crystal, space group, case, method, remark, result, measured
Cs2ReCl6, Fm-3m, -, rSCAN, -, largest single-site spin moment (m_max) 2.435 μB, -
VTaO5, P2_1/m, -, rSCAN, -, computed electronic band gap 1.8 eV, -
ordered Hf0.75Ti0.25N, Pmm2, "neutral V_Hf (site 1 of 3), 32-atom cell, from the pure elements", DFT-r2SCAN, doubtful: it includes the strain energy of another functional's geometry, E_f 3.9 eV, -
AlBPN, I2_12_12_1, -, PET-OMat-S (machine-learned potential), -, volume 11 Å3/atom, -
GaInPSb, Cm, -, DFT-PBE, -, density of states N(E) averaged over approximately EF ± 0.4 eV 0.073 states/eV per atom, -
double perovskite WZnSr2O6, P2_1/c, -, DFT-PBE, -, minimum distance between any two atoms 1.940 angstrom, -
GaIn2As2Sb, P3m1, "Sn_In (next to 4 As), 12.5% Sn", PBE+rVV10L, -, density of states N(E) averaged over approximately EF ± 0.4 eV 0.146 states/eV per atom, -
InAs, R-3m, under +0.8% of biaxial strain in the (111) plane, DFT-PBEsol, "doubtful: the k-mesh, or the interpolation on it, may be too coarse", density of states N(E) averaged over approximately EF ± 0.4 eV 0.551 states/eV per atom, -
SnSb, -, "thin (100)-oriented layer, about 9 Å thick, with Al for the outermost Sn", DFT-PBE, -, density of states N(E) averaged over approximately EF ± 0.2 eV 0.559 states/eV per atom, -
Sn4AuPt, R-3m, "Bi_Sn (10-fold site), 1 in 16", DFT-PBE, -, "cell length a 4.710 angstrom; doped-site bond distance d_avg, averaged over the 10 nearest neighbours 3.192 angstrom; relative change in volume per atom 1.010 %", -
CsO2, I4/mmm, "neutral V_Cs, under -2% of biaxial strain in the (001) plane, 24-atom cell, Cs-rich", DFT-PBEsol, -, E_f 3.4 eV, -
ZnSiN2, R3m, "neutral Zn vacancy, 28-atom cell", HSEsol, -, computed occupied-unoccupied gap 1.127 eV; total magnetization of the cell 1.999 μB; largest single-site spin moment (m_max) 0.402 μB, -
ordered Sn0.5Si0.5C, P6_3mc, "Bi_Sn, 25% Bi", WC, -, computed maximum gap around the Fermi energy 0.282 eV; computed occupied-unoccupied gap 0.000 eV, -
Sn4SrBa3O12, Pmm2, -, DFT-PBEsol, -, volume 14 Å3/atom, -
rock-salt CsCl, Fm-3m, "neutral Cl vacancy, 32-atom cell", DFT-PBEsol, -, total magnetization of the cell 1 μB; largest single-site spin moment (m_max) 0.009 μB, -
HfO2(1 0 0) surface, Pca2_1, 7.9 Å film, HSE06@PBE, -, computed lowest direct bandgap 5.900 eV, bulk HfO2 (phase not stated): smallest direct gap = 5.9 eV